Calculations on amorphous Ge30Te36Se34 with r2SCAN+rVV10 (remark: a learned potential made the glass) yield a mass density ρm of 4.840 g/cm3, an E-modulus of 18.746 GPa, a mean coordination of 2.633, a mean bond distance of 2.525 Å and an energy of formation from the elements of -0.065 eV atom⁻¹.
With r2SCAN+rVV10, we obtain for amorphous GeTeS (atomic ratio Ge:Te:S = 22:43:35) (remark: a learned potential made the glass) a mass density ρm of 4.283 g/cm3, an E-modulus of 18.793 GPa, a mean coordination of 2.473, a mean bond distance of 2.453 Å and an energy of formation from the elements of -0.103 eV atom⁻¹.
Calculations on amorphous Si–Al–Y–O–N (16.9 at.% Si, 14.8 at.% Al, 9.5 at.% Y, 35.9 at.% O and 22.9 at.% N) with a learned potential yield a ρ_mass of 3.519 g/cm3, a number density (ρN) of 81.109 atoms/nm³ and a mean cation coordination number of 4.660.
With r2SCAN meta-GGA, we obtain for amorphous TiCoTa (atomic ratio Ti:Co:Ta = 58:31:11) (remark: a learned potential made the glass) a mass density ρm of 7.344 g/cm3, a mean coordination of 12.523, a mean bond distance of 2.779 Å and an energy of formation from the elements of -0.067 eV atom⁻¹.